First-principles data

Boltzmann equation in the hybrid HSE06 predicts that orthorhombic BeB₂CN₄ (space group Pmn2₁, no. 31) (temperature: 900) has an average κL at 900 K (HSE06, BTE) of 105.01 W/mK, a lattice thermal conductivity along the least conductive direction at 900 K (BTE, HSE06) of 92.53 W/mK, a κph anisotropy ratio (max/min, 900 K, HSE06-BTE) of 1.25, an average fractional linewidth Γ/ω at T = 900 K from the HSE06 phonon BTE of 0.34 % and a coherence fraction κC/κL at 900 K (HSE06, BTE) of 1.21 %.